First-principles data

With r2SCAN+rVV10, we obtain for a Ge dangling bond (backed by two Ge and one Si) near the interface of SiO2 on relaxed Si0.25Ge0.75(001) (0.5 Å into the Si0.25Ge0.75 from interface 2, total charge 0, reaction: Ge• + HF → Ge-F + H) (remark: one path at one site in one model; not checked against measurements) an energy of reaction (final minus initial state) of 1.42 eV.

Calculations on the reaction CH3F* → CH3* + F* on Co(0001) with harmonic transition-state theory on optB88-vdW//rev-vdW-DF2 (remark: the same calculation in rev-vdW-DF2 missed its lab check on barriers; the barrier may be too low, as DFT didn't follow the whole path) yield a log10 of the forward rate constant in s⁻¹ at 200 °C of 3.1, a log10 of the forward rate constant in s⁻¹ at 300 °C of 4.9, a log10 of the forward rate constant in s⁻¹ at 400 °C of 6.1, a log10 kb (s⁻¹ per site, unit coverages) at 300 °C of -3.9 and a log10 of the reactive sticking coefficient at 300 °C of -7.2.

Calculations on an ordered alloy with Pt substituting for 1 of 16 Cu atoms in Cu (copper) (space group Fm-3m, No. 225) (neutral Cu15Pt cell with Im-3m symmetry, [110] tension, lateral contraction and shears free to relax) with GGA-PBEsol yield a true tensile stress σ at ε = 10% of 5.11 GPa.

With r²SCAN, we obtain for an In atom (bonded to 5 O at 2.03 to 2.31 Å) in non-crystalline In-Ga oxide of metal composition In:Ga = 2:1 (sample 6, generated by quenching, no defect introduced) (remark: such values missed their lab check, which had only other elements; a learned potential made the glass) a ¹¹⁵In NQCC (C_Q) of -310 MHz and a quadrupole asymmetry parameter η of 0.63.

Calculations on In migration by the vacancy mechanism in MoP (space group P-6m2) (on Mo's site, paired with a vacancy of Mo) with RPBE on r2SCAN geometries (remark: the same calculation in r2SCAN missed its lab check; a structure wasn't relaxed in its final electronic state; a saddle isn't fully relaxed) yield an activation energy of diffusion at a fixed vacancy concentration of 3.39 eV.

With HISS, we obtain for a complex of Sn incorporated on the Si sublattice and S incorporated on the O sublattice (SnSi–SO) in α-quartz silicon dioxide (space group P3_221, No. 154) (total magnetic moment 0 μB for q = +2 and 1 μB for q = +1, metastable configuration at q = +1) (remark: it has rearranged away from the named sites; one charge is never the lowest (negative U); one vibration describes it poorly; such values missed their lab check) a Huang–Rhys factor S for relaxation in charge state +2 from the geometry of charge state +1 of 77, an energy of the effective phonon mode at charge +2, 1D configuration coordinate for the +2/+1 transition of 22 meV, a Huang–Rhys factor S for relaxation in charge state +1 from the geometry of charge state +2 of 120, an energy of the effective phonon mode at charge +1, 1D configuration coordinate for the +2/+1 transition of 16 meV, a full width at half maximum of the emission band at 0 K for electron capture at charge +2 of 0.59 eV and an emission linewidth at 0 K for hole capture by the +1 charge state of 0.52 eV.

Calculations on a single Mg adatom at a close-packed step of V(110) with transition-state theory on r2SCAN+rVV10 with PBEsol's prefactor (remark: this method missed its lab check on barriers; the search for paths was incomplete; a saddle lies slightly off the traced path) yield a hopping rate per path along the step edge, at its foot, at 25 °C of 3.1e+09 s⁻¹, a hopping rate per path along the step edge, at its foot, at 100 °C of 1.2e+10 s⁻¹ and a hopping rate per path along the step edge, at its foot, at 250 °C of 5.5e+10 s⁻¹.

With r²SCAN, we obtain for C replacing O near the interface of an amorphous Al2O3 layer on amorphous InGaZnO4 (at a depth of 6.9 Å in amorphous InGaZnO4 from interface 1) (remark: one site in one model; one charge is only metastable; the glass itself may hold the carrier; includes a wider rearrangement of the stack; an unsure charge correction; the same calculation in HSE06 missed its lab check) an Et − Ev (+6/+4), a-InGaZnO4 of 2.23 eV.